(101)-oriented alpha-cristobalite SiO$_{2}$ with 4.9 Q3 Si-OH surface sites per nm², band of the Si-O stretch of OH bonded to Si (2 modes per cell) at the reacting site after the step Hf-O-H* + SiH(NMe2)3 → Hf-O-SiH(NMe2)2* + HNMe2 (earlier: HfCl4 binds at O-H and loses Cl as HCl, then H2O replaces the grafted group's Cl with OH, releasing HCl (three times)), in-plane cell area of 1.6 nm²; r2SCAN+rVV10 (remark: the product may have lower forms); mean length of the bonds involved in the stretch: 1.613 Å; longitudinal interatomic force constant (Cartesian IFC) of the bond: 28.2 eV/Å²; contrib. of named motion to band: 68 %
amorphous In-Ga-O with In:Ga = 1:5, O atom (neighbours Ga at 1.82 Å (which has 4 O), Ga at 1.92 Å (5 O), Ga at 2.02 Å (5 O)), quenched structure 8, no defects, broadening of 1 eV, energy axis shifted so the ZnO peak matches experiment; LAK with a full core hole on r2SCAN geometries (remark: not checked against measurements; a learned potential made the glass); oxygen K-edge photoabsorption cross section at peak 1 of 3: 1.21 Mb; O K-edge absorption cross section at the 2nd of 3 peaks: 0.69 Mb; O K-edge absorption cross section at the 3rd of 3 peaks: 0.43 Mb